| crystal | space group | theory | remark | ω_max(Γ) [cm-1] |
|---|---|---|---|---|
| BaCuSb | P6̄m2 | LDA | without LO-TO splitting | 185 |